Calculated properties

LaY2ZrO (P4/mmm); DFT (r2SCAN); formation energy: -1.19 eV per atom
Ag2HgSiS4 (Pmn21); DFT (LDA) (remark: doubtful: it includes the strain energy of another functional's geometry); formation energy: -0.40 eV per atom